DFT results

Task: estimate the rev-vdW-DF2//r2SCAN+rVV10 result for the etch step (*Si)2(*SiI)SiI + HI(g) → (*Si)2SiI2 + *SiHI (HI breaking the Si-Si dimer bond) on Si(100) 2×1 with both atoms of every dimer bearing one I (1.18 nm² surface cell) (remark: not checked against measurements; includes the strain of a crowded layer).
Answer: adsorption energy before reaction (negative if bound) -0.21 eV and E(product) − E(separated reactants) 1.39 eV

Q: What does HSE06-D3(BJ)//r2SCAN+rVV10 with a CCSD(T) cluster correction give for the etch step (*O)SiF3 + ClF3(g) → *OClF2 + SiF4(g) (ClF3 breaking the last Si-O back bond; once the site has reacted with 1 HF) on amorphous SiO2 with 4.1 F per nm² (at the Si that starts bonded to F at 1.56, F at 1.57, F at 1.57 and O at 1.61 Å, whose 1.61 Å bond breaks, 1.45 nm² cell) (remark: not checked against measurements; one patch of a glass that a learned potential made; one site of one small amorphous model; the surface is metastable, as it has a lower form)?
A: The reactant adsorption energy (negative if bound) is -0.18 eV.